Simulation summary

When GeSSe (P2_1/m) is calculated with r2SCAN (remark: doubtful: it includes the strain energy of another functional's geometry), the formation energy is -0.2 eV per atom.
We ran r2SCAN on Ti2TaCd (Fm-3m) and found that its formation energy is 0.1 eV per atom.